r2SCAN run on cubic RbTlCl2 in Fm-3m finished: net magnetic moment μ = 0.00 μ_B/atom
r²SCAN+rVV10 run on orthorhombic Na2PdP2 in Pbca finished: ΔH_f = -0.56 eV/atom